Simulation summary

When an In atom (bonded to 6 O at 2.08 to 2.57 Å) in amorphous In2O3 (defect-free, quenched sample 4) is calculated with r2SCAN with semicore states (remark: such values missed their lab check, which had only other elements; a learned potential made the glass), the ¹¹⁵In quadrupole coupling C_Q (eQV_zz/h) is -222 MHz.